Calculated properties

Task: estimate the r2SCAN ΔSCF result for the (Ga<sub>As</sub> + Zn<sub>Ga</sub>) complex in cubic gallium arsenide (charge -1, atom: Ga with 3 Ga at 2.38 Å and 1 Zn at 3.07 Å, part of the defect) (remark: such values missed their lab check, which had only other elements; one k-point can split like atoms by about 0.3 eV).
Answer: initial-state component of the gallium 2p XPS chemical shift, referenced to the defect-free host -0.78 eV

Q: What does rev-vdW-DF2 with HSE06 band edges give for Se<sub>S</sub> in zincblende cadmium sulfide (#216) (atoms exchanged with reservoirs of the pure elements) (remark: not checked against measurements)?
A: The formation energy ΔE<sub>f</sub> with the Fermi level at the center of the bandgap is 0.20 eV and the thermodynamically stable charge state at E<sub>F</sub> = E<sub>VBM</sub> + E<sub>g</sub>/2 is 0.00 e.

Q: What does r2SCAN+rVV10 give for the HfSSe/ZrS<sub>2</sub> heterobilayer, HfSSe top layer (S-Hf-Se from below) offset by 7/12 of the cell's long diagonal from AbC CbA stacking (sites lettered from the bottom, anions upper-case, strained to a shared lattice, AbC AcB at 1/3) (remark: not checked against measurements)?
A: The total energy minus that of the AbC AcB-stacked structure is 7.71 meV per unit cell, the interlayer distance between facing atomic planes is 3.126 Å and the electrostatic potential jump from the vacuum below to the vacuum above is -44.3 mV.

Q: What does HSE06 give for Cd<sub>Al</sub> in wurtzite aluminum nitride (#186) (charge 0, spin 1/2, about C3v symmetry, nucleus: N with 3 Al at 1.90 Å and 1 Cd at 2.26 Å, with the most spin)?
A: The ¹⁴N isotropic hyperfine coupling constant is 16.5 MHz, the axial part b of the ¹⁴N hyperfine interaction (A∥ = a<sub>iso</sub> + 2b) is 28.2 MHz, the ¹⁴N quadrupole coupling constant e²qQ/h is 5.19 MHz, the η<sub>Q</sub> is 0.00, the N↑ − N↓ in the atom's Voronoi cell is 0.581 electrons and the PAW-sphere s spin population of the atom is 0.013 electrons.

Task: estimate the r2SCAN with HSE06 band edges result for Fe<sub>i</sub> in silicon carbodiimide nitride (#41) (remark: a lower state may be missing).
Answer: E<sub>ZPL</sub> (hole capture, initial charge 0) 3.04 eV, lattice relaxation energy for hole capture by the 0 charge state 1.79 eV, average phonon energy for hole capture in charge state 0 59 meV, classical nonradiative hole-trapping barrier (defect charge 0 before capture) 0.21 eV and spectral width of the emission at T = 300 K (h⁺ capture, initial q = 0) 0.85 eV

Q: What does HSE06 give for an oxygen vacancy near the a-SiO<sub>2</sub>/β-Ga<sub>2</sub>O<sub>3</sub>(-201) interface (layer: amorphous SiO<sub>2</sub>, distance from interface 2: 3.1 Å, bonded atoms: 2 Si) (remark: one site in one model; one charge is only metastable; includes a wider rearrangement of the stack; its rebonding leaves an atom further out short of a bond; not converged with the cell's size; this method missed its lab check; includes rebonding)?
A: The vertical level above valence band of β-Ga2O3 (charge +1 to +2) is 1.19 eV, the E<sub>rel</sub> (q: +1 → +2, after the vertical transition) is 3.29 eV and the mass-weighted structural difference between the equilibrium geometries in charge states +2 and +1 is 21.1 amu^½ Å.

Q: What does PBEsol give for the antipolar Pbca phase of HfO<sub>2</sub> with Gd substituted on 6.25% of the cation sites and 1.56% of the O sites vacant for charge compensation (in-plane cell vectors of the polar phase's (111) plane scaled by -3% biaxial strain, own orientation of lowest energy, one special quasi-random Hf<sub>30</sub>Gd<sub>2</sub>O<sub>63</sub> cell) (remark: not checked against measurements)?
A: The energy difference from the polar Pca2_1 film, E − E<sub>film</sub>(Pca2_1) is -11.6 meV per formula unit.

Task: estimate the r2SCAN with a full core hole result for an O atom (neighbours Ga at 1.85 Å (which has 4 O), Zn at 1.89 Å (4 O), In at 2.05 Å (5 O); 3.82 Å from the defect) at an O vacancy (charge +2; the missing O was bonded to 1 In and 2 Ga; nearest metals Ga at 1.7 Å, Ga at 2.1 Å, In at 2.8 Å, Zn at 3.0 Å and Ga at 3.4 Å) in amorphous In-Ga-Zn oxide (In:Ga:Zn = 1:4:1) (1 eV broadening, energy scale calibrated to ZnO's measured peak) (remark: such values missed their lab check; a learned potential made the glass).
Answer: O K-edge XANES onset energy at σ = 0.25 Mb 531.65 eV, O K-edge absorption centroid position in the 528–548 eV window 538.97 eV, oxygen K-edge absorption peak energy (1st of 5 peaks) 533.1 eV, energy of the 2nd of 5 maxima in the oxygen K-edge X-ray absorption spectrum 534.5 eV, oxygen K-edge NEXAFS peak position (3rd peak out of 5) 538.0 eV and oxygen K-edge absorption peak energy (4th of 5 peaks) 540.4 eV

Task: estimate the HISS result for the (Sc<sub>Ga</sub> + N<sub>i</sub>) complex in wurtzite gallium nitride (#186) (total magnetic moment 2 μB for q = +1 and 1 μB for q = 0) (remark: such barriers missed their lab check, and real ones can be far lower).
Answer: Marcus electron-capture barrier, q = +1 0.21 eV, classical thermal barrier for hole capture from the 1D configuration-coordinate model, starting charge state 0 0.14 eV and Marcus activation energy for hole capture by the defect in charge state 0 0.04 eV

Task: estimate the r2SCAN+rVV10 result for the reaction C2H4(g) → C2H4* (addition to dangling bonds; one C atom bonds to each site) at the two atoms of the upper terrace's last dimer (bare Si and bare Si) on stepped silicon (001)-(2×1) surface, rebonded SB edge structure, all other surface sites capped by H (in-plane supercell area 4.73 nm²).
Answer: TS bond distance C-Si, shorter of the two bonds formed in the reaction 2.14 Å, TS bond distance C-Si, longer of the two bonds formed in the reaction 3.08 Å and lower bound on the imaginary frequency of the transition state 82 cm⁻¹

Task: estimate the PBEsol result for perovskite BaZrO3 with 1 Nb for Zr and 1 N for O in 8 formula units (lowest arrangement found, stress-free, space group P4, pseudocubic axes a ≤ b ≤ c) (remark: not checked against measurements; includes local shifts around the defects).
Answer: avg. Zr polar shift ∥ a 0.000 Å, site-averaged Zr polar displacement δ<sub>b</sub> 0.000 Å, average polar displacement of Zr along c 0.026 Å and ionic polarization calculated from formal charges 6.0 μC/cm2

Q: What does HSE06 ΔSCF on r2SCAN+rVV10 geometries give for a C atom (in C2H5O; bonded to 2 H, O and C) of reacted EtOH (split into C2H5O (on C) and H (on C)) on bare diamond(100), with symmetric dimers (2×1) (coverage 0.99 per nm²) (remark: other products may be lower)?
A: The E<sub>B</sub>(C 1s) (adsorbate-free surface E<sub>vac</sub> = 0, calibrated to one experimental line) is 291.66 eV and the C 1s CLS relative to the substrate component is 0.66 eV.